{"formula": "amorphous SiO2 with one OH group per six Si atoms (Si36O75H6 model)", "case": "reaction Si-O + H2S → Si-SH + H-O of one molecule with one Si-O bond, for one 1.61 Å Si–O bond selected for low product energy, attacked Si coordinated by 4 O, leaving O by 2 Si, Si–O–Si angle 141°", "xc": "r2SCAN+rVV10", "remark": "this method missed its lab check on reaction energies; the glass is a bond-switching model", "free energy of reaction (each gas at 1 bar, 25 °C) [eV]": 0.75, "free energy of reaction (each gas at 1 bar, 400 °C) [eV]": 1.35, "free energy of reaction (each gas at 1 bar, 900 °C) [eV]": 2.09}
{"formula": "TiSi2O6 in the amorphous state", "case": "reaction Ti-O + NH3 → Ti-NH2 + H-O of one molecule with one Ti-O bond, bond selected as typical, Ti–O distance 1.93 Å, first shell of 5 O for the attacked Ti and 3 Ti for the leaving O, Ti–O–Ti angles involving the bond 92°, 128°", "xc": "r2SCAN+rVV10", "remark": "this method missed its lab check on reaction energies; a learned potential made the glass; other bonds change too; the search is unsure in glasses with a metal", "free energy of reaction (each gas at 1 bar, 25 °C) [eV]": 0.85, "free energy of reaction (each gas at 1 bar, 400 °C) [eV]": 1.48, "free energy of reaction (each gas at 1 bar, 900 °C) [eV]": 2.27}
{"formula": "Ta3N5 in the amorphous state", "case": "reaction Ta-N + HCl → Ta-Cl + H-N of one molecule with one Ta-N bond, local geometry of one bond selected for a low transition state: length 2 Å, Ta–N–Ta angles involving it 113° and 137°, 5 N nearest neighbours at the attacked Ta, 3 Ta at the leaving N", "xc": "r2SCAN+rVV10", "remark": "this method missed its lab check on reaction energies; a learned potential made the glass; other bonds change too; the search is unsure in glasses with a metal; the molecule splits at another bond first; the attacked bond doesn't fully break", "free energy of reaction (each gas at 1 bar, 25 °C) [eV]": 0.41, "free energy of reaction (each gas at 1 bar, 400 °C) [eV]": 1.04, "free energy of reaction (each gas at 1 bar, 900 °C) [eV]": 1.85}
{"formula": "GeSe2 in the amorphous state", "case": "reaction Ge-Se + H2S → Ge-SH + H-Se of one molecule with one Ge-Se bond, one site chosen for a low-lying TS, d(Ge–Se) = 2.4 Å, ∠Ge–Se–Ge = 81°, 4 Se on the attacked Ge, 2 Ge on the leaving Se", "xc": "r2SCAN+rVV10", "remark": "this method missed its lab check on reaction energies; a learned potential made the glass", "free energy of reaction (each gas at 1 bar, 25 °C) [eV]": 0.56, "free energy of reaction (each gas at 1 bar, 400 °C) [eV]": 1.13, "free energy of reaction (each gas at 1 bar, 900 °C) [eV]": 1.84}
{"formula": "In2O3 in the amorphous state", "case": "reaction In-O + HBr → In-Br + H-O of one molecule with one In-O bond, for a single typical 2.19 Å bond, target In 6-fold coordinated by O, leaving O 4-fold by In at 97°, 98° and 99° to the bond", "xc": "r2SCAN+rVV10", "remark": "this method missed its lab check on reaction energies; a learned potential made the glass; other bonds change too; the search is unsure in glasses with a metal; the molecule falls apart with no barrier", "free energy of reaction (each gas at 1 bar, 25 °C) [eV]": 1.67, "free energy of reaction (each gas at 1 bar, 400 °C) [eV]": 2.26, "free energy of reaction (each gas at 1 bar, 900 °C) [eV]": 3.04}
{"formula": "As2Se3 in the amorphous state", "case": "reaction Se-Se + HCl → Se-Cl + H-Se of one molecule with one Se-Se bond, d(Se–Se) = 2.36 Å, site selected for a low-lying TS, attacked Se (1 Se + 1 As), leaving Se (1 Se + 1 As, at 99° to the bond)", "xc": "r2SCAN+rVV10", "remark": "this method missed its lab check on reaction energies; a learned potential made the glass", "free energy of reaction (each gas at 1 bar, 25 °C) [eV]": 0.96, "free energy of reaction (each gas at 1 bar, 400 °C) [eV]": 1.48, "free energy of reaction (each gas at 1 bar, 900 °C) [eV]": 2.13}
{"formula": "Zn2SiO4 in the amorphous state", "case": "reaction Zn-O + HCl → Zn-Cl + H-O of one molecule with one Zn-O bond, for a single typical 1.87 Å bond, target Zn 4-fold coordinated by O, leaving O attached to 1 Si and 2 Zn at 111° and 127° to the bond", "xc": "r2SCAN+rVV10", "remark": "this method missed its lab check on reaction energies; a learned potential made the glass; other bonds change too; the search is unsure in glasses with a metal; the molecule falls apart with no barrier; the attacked bond doesn't fully break; includes a lasting rearrangement of the glass", "free energy of reaction (each gas at 1 bar, 25 °C) [eV]": 0.48, "free energy of reaction (each gas at 1 bar, 400 °C) [eV]": 1.09, "free energy of reaction (each gas at 1 bar, 900 °C) [eV]": 1.87}
{"formula": "amorphous GeS2", "case": "reaction Ge-S + NH3 → Ge-NH2 + H-S of one molecule with one Ge-S bond, at one 2.42 Å bond picked for a low product, with the attacked Ge bonded to 2 S, and the leaving S to 2 Ge at an angle of 89° to the bond", "xc": "r2SCAN+rVV10", "remark": "this method missed its lab check on reaction energies; a learned potential made the glass; other bonds change too; includes a lasting rearrangement of the glass; the search may have missed a lower form", "free energy of reaction (each gas at 1 bar, 25 °C) [eV]": 0.39, "free energy of reaction (each gas at 1 bar, 400 °C) [eV]": 1.01, "free energy of reaction (each gas at 1 bar, 900 °C) [eV]": 1.79}